First-principles data

amorphous Ga-Zn-O with Ga:Zn = 5:1, Ga atom (bonded to 4 O; 2.74 Å from the defect) at interstitial H (charge -1; as H on metal; nearest metals Ga at 1.5 Å, Zn at 2.2 Å, Ga at 2.7 Å, Ga at 3.0 Å and Ga at 3.3 Å) / HSE06 on r²SCAN geometries (remark: such values missed their lab check; a learned potential made the glass; usually not the lowest form at this charge; includes a lasting rearrangement of the glass) / ⁷¹Ga quadrupole coupling constant (C_Q) 6.4 MHz
amorphous In-Ga-O with In:Ga = 1:2, Ga atom (bonded to 4 O; 2.44 Å from the defect) at interstitial H (charge -1; as a hydroxyl; nearest metals Ga at 2.4 Å, In at 2.7 Å, Ga at 2.8 Å, Ga at 3.1 Å and Ga at 3.2 Å) / r²SCAN (remark: such values missed their lab check; a learned potential made the glass; metals trap two of the electrons, and in HSE06 such forms are almost never as stable as charge +1; includes a lasting rearrangement of the glass) / ⁷¹Ga quadrupole coupling constant (C_Q) 11.8 MHz / asymmetry ηQ of the quadrupole coupling tensor 0.69
amorphous Ga-Zn-O with Ga:Zn = 1:1, Ga atom (bonded to 4 O; 3.23 Å from the defect) at an O vacancy holding one H (charge +1; as H on metal; the missing O was bonded to 2 Ga and 1 Zn; nearest metals Ga at 1.6 Å, Ga at 2.0 Å, Zn at 2.5 Å, Zn at 3.1 Å and Zn at 3.3 Å) / r²SCAN (remark: such values missed their lab check; a learned potential made the glass) / ⁷¹Ga quadrupole coupling constant (C_Q) 17.4 MHz / asymmetry ηQ of the quadrupole coupling tensor 0.46
Ga₂O₃ with an amorphous structure, Ga atom (bonded to 4 O; to 5 O without the defect; 2.20 Å from the defect) at an O vacancy holding two H (charge +2; as one H on metal and a hydroxyl; the missing O was bonded to 3 Ga; nearest metals Ga at 1.8 Å, Ga at 1.8 Å, Ga at 2.3 Å, Ga at 2.9 Å and Ga at 3.3 Å) / LAK on r²SCAN geometries (remark: such values missed their lab check; a learned potential made the glass) / ⁷¹Ga quadrupole coupling constant (C_Q) 14.4 MHz
amorphous In-Ga-O with In:Ga = 1:5, Ga atom (bonded to 4 O at 1.79 to 1.88 Å), quenched structure 6, no defects / r²SCAN with semicore states (remark: such values missed their lab check; a learned potential made the glass) / ⁷¹Ga quadrupole coupling constant (C_Q) -16.5 MHz
amorphous In-Ga-Zn oxide (In:Ga:Zn = 1:4:1), Ga atom (bonded to 4 O; 2.78 Å from the defect) at interstitial H (charge -1; as H on metal; nearest metals In at 1.7 Å, Ga at 2.6 Å, In at 2.7 Å, Ga at 2.8 Å and Zn at 2.8 Å) / LAK on r²SCAN geometries (remark: such values missed their lab check; a learned potential made the glass; usually not the lowest form at this charge) / ⁷¹Ga quadrupole coupling constant (C_Q) 21.6 MHz
amorphous In-Ga-O with In:Ga = 2:1, Ga atom (bonded to 4 O at 1.82 to 1.94 Å) (the lower in coupling of 2 such), quenched structure 5, no defects / r²SCAN with semicore states (remark: such values missed their lab check; a learned potential made the glass) / ⁷¹Ga quadrupole coupling constant (C_Q) 15.0 MHz
amorphous In-Ga-O with In:Ga = 3:1, Ga atom (with a share of the trapped electrons; neighbours O at 1.86, 1.88 and 1.89 Å; nearest metal In at 2.74 Å; 1.31 Å from the defect) at an O vacancy with one H 3.6 Å away (charge -1; as H on metal; the missing O was bonded to 3 In and 1 Ga; the metals nearest to the vacant site are Ga at 1.3 Å, In at 1.7 Å, In at 2.6 Å, In at 2.6 Å and In at 3.7 Å) / HSE06 on r²SCAN geometries (remark: such values missed their lab check; a learned potential made the glass; metals trap two of the electrons, and in HSE06 such forms are almost never as stable as charge +1) / ⁷¹Ga quadrupole coupling constant (C_Q) 36.4 MHz / asymmetry ηQ of the quadrupole coupling tensor 0.34
amorphous Ga-Zn-O with Ga:Zn = 2:1, Ga atom (bonded to 4 O; 3.87 Å from the defect) at an O vacancy holding two H (charge +2; as one H on metal and a hydroxyl; the missing O was bonded to 2 Ga and 1 Zn; nearest metals Ga at 1.8 Å, Ga at 1.9 Å, Zn at 3.2 Å, Ga at 3.4 Å and Ga at 3.5 Å) / LAK on r²SCAN geometries (remark: such values missed their lab check; a learned potential made the glass) / ⁷¹Ga quadrupole coupling constant (C_Q) -21.6 MHz
amorphous In-Ga-Zn-O (In:Ga:Zn = 1:2:1), Ga atom (bonded to 4 O; 3.33 Å from the defect) at interstitial H (charge -1; as a hydroxyl; nearest metals Ga at 2.4 Å, Ga at 2.5 Å, In at 3.1 Å, Ga at 3.3 Å and Ga at 3.3 Å) / HSE06 on r²SCAN geometries (remark: such values missed their lab check; a learned potential made the glass; metals trap two of the electrons, and in HSE06 such forms are almost never as stable as charge +1; includes a lasting rearrangement of the glass) / ⁷¹Ga quadrupole coupling constant (C_Q) 17.3 MHz
amorphous In-Ga-Zn-O (In:Ga:Zn = 2:3:1), Ga atom (bonded to 5 O; to 4 O without the defect; 3.64 Å from the defect) at an O vacancy holding one H (charge +1; as H on metal; the missing O was bonded to 2 In, 1 Ga and 1 Zn; nearest metals Ga at 2.1 Å, In at 2.2 Å, Zn at 2.3 Å, In at 2.9 Å and Ga at 3.5 Å) / HSE06 on r²SCAN geometries (remark: such values missed their lab check; a learned potential made the glass; the sign means little, as η is near 1) / ⁷¹Ga quadrupole coupling constant (C_Q) 10.5 MHz
amorphous In-Ga-Zn-O (In:Ga:Zn = 1:3:6), Ga atom (bonded to 4 O; 3.67 Å from the defect) at an O vacancy (charge 0; the missing O was bonded to 1 Ga and 3 Zn; nearest metals Ga at 1.6 Å, Zn at 1.7 Å, Zn at 1.8 Å, Zn at 2.7 Å and Zn at 3.0 Å) / LAK on r²SCAN geometries (remark: such values missed their lab check; a learned potential made the glass; the sign means little, as η is near 1) / ⁷¹Ga quadrupole coupling constant (C_Q) 19.3 MHz
amorphous In-Ga oxide (In:Ga = 1:1), Ga atom (bonded to 5 O; 2.63 Å from the defect) at an O vacancy holding one H (charge +1; as H on metal; the missing O was bonded to 2 In and 2 Ga; nearest metals Ga at 1.6 Å, In at 2.2 Å, In at 2.3 Å, Ga at 2.6 Å and Ga at 3.6 Å) / LAK on r²SCAN geometries (remark: such values missed their lab check; a learned potential made the glass) / ⁷¹Ga quadrupole coupling constant (C_Q) 23.2 MHz